Q: What does RPBE give for tetragonal Ru$_{2}$MgSc$_{3}$ [#123] (remark: not checked against measurements)?
A: The a-axis Drude plasma energy squared is 18.9 eV² and the ħ²ω_p² (Drude, E ∥ c) is 24.3 eV².

Q: What does optB88-vdW//rev-vdW-DF2 give for an adlayer of tmeda on Ni-terminated δ-Ni2Si(100) (axes b < a < c) (1.57 nm² cell, tmeda: tetramethylethylenediamine) (remark: not checked against measurements)?
A: The average E$_{ads}$ at 0.6 adsorbates/nm², negative for exothermic adsorption is -2.61 eV, the average E$_{ads}$ at 1.3 adsorbates/nm², negative for exothermic adsorption is -2.49 eV, the average E$_{ads}$ at 1.9 adsorbates/nm², negative for exothermic adsorption is -1.81 eV and the average E$_{ads}$ at 2.5 adsorbates/nm², negative for exothermic adsorption is -1.52 eV.

Q: What does ωB97M-V/C-PCM//B3LYP-D4 give for HF$_{2}$⁻-mediated Hf–O bond cleavage in the Hf(OH)$_{3}$-OSi(OH)$_{3}$ cluster model of hafnium silicate in aqueous solution (pathway with the entering group first bound to the metal, at 1 M etchant with 3 more explicit waters) (remark: this method missed its lab check; no saddle was found, so a constrained structure stands in for it; includes the metal's uptake of water; the metal may hold too few waters; forms with a further bridge, which can be much lower, were left out)?
A: The G$_{rel}$ of the 4th TS (Hf–O bond-breaking step, 25 °C, separated reactants as reference) is -74.9 kJ/mol.

Task: estimate the rev-vdW-DF2//r2SCAN+rVV10 result for the reaction Al* + 3 F* + HCl(g) → Al vacancy + AlF2Cl(g) + HF(g) at a top Al atom (originally bonded to 5 F) on α-AlF3(11-20) (1.39 nm² cell) (remark: r2SCAN+rVV10 missed its lab check on which materials etch).
Answer: overall reaction energy per removed atom 3.76 eV